Cs₂NiPo₂(100) in Immm, #71 (7.9 Å thick film) was studied in r2SCAN+rVV10, where its E_surf equals 0.48 J m-2.

Within HISS, beta-SrSi₂ is found to have a mean density of states in a window of roughly ±0.4 eV centred on EF of 0.233 states/eV per atom.

Within DFT-LDA, In3AlAs4 in R-3m is found to have a mean density of states in a window of roughly ±0.4 eV centred on EF of 0.478 states/eV per atom.

The neutral point defect V_Ti in Ti₂AlC in R-3m, #166 (relative to the pure elements, supercell of 28 atoms) was studied in DFT (r2SCAN), where its formation energy E_f equals 5.10 eV.

Within r2SCAN+D3(BJ), the point defect Sb_Sn in ZrSnS₂Se₂ in P-3m1, #164 (sublattice concentration 1/4) is found to have a unit-cell parameter a of 3.737 angstrom, a c-axis lattice parameter of 12.05 angstrom, an average distance from the dopant site to its 6 nearest neighbors of 2.647 angstrom and a relative change in volume per atom of 0.620 %.

Within hybrid DFT (HSE06), the (110) surface of HfAuCuIn in F-43m (9.2 Å film) (remark: doubtful: it includes the strain energy of another functional's geometry) is found to have an E_surf of 1.32 J m-2.

Rb₂LiAlH₆(110) in Fm-3m, #225 (5.6 Å thick film) was studied in r2SCAN+D4+SOC (remark: doubtful: it includes the strain energy of another functional's geometry), where its E_surf equals 0.43 J m-2.

Within DFT (PBEsol), V5P3 in P63/mcm is found to have a mean density of states in a window of roughly ±0.4 eV centred on EF of 0.875 states/eV per atom.

A freestanding sheet of TiSnPt₂Se₈ in Cm, #8 (N = 3 layers) was studied in DFT (r2SCAN) (remark: doubtful: the reference from which the result counts may be unsound), where its ionisation energy equals 5.54 eV.

Within DFT (r2SCAN), the point defect Si_Ga (site 1 of 3) in Sr₂Cu₃Ga₄Ge in P-4m2, #115 (doped with 12.5% silicon) is found to have a unit-cell parameter a of 4.226 angstrom, a c-axis lattice parameter of 10.59 angstrom, an average distance from the dopant site to its 4 nearest neighbors of 2.430 angstrom and a relative change in volume per atom of -1.127 %.

Within HISS, NaSe(11-20) in P6₃/mmc, #194 (11.6 Å thick film) is found to have a theoretical direct gap Eg,dir of 1.957 eV.

The point defect B_O (next to 1 Al and 2 W) in WAlO₄ in Cmmm, #65 (doped with 6.25% boron) was studied in r2SCAN+SOC (remark: doubtful: the cell isn't fully relaxed), where its mean density of states in a window of roughly ±0.4 eV centred on EF equals 0.128 states/eV per atom.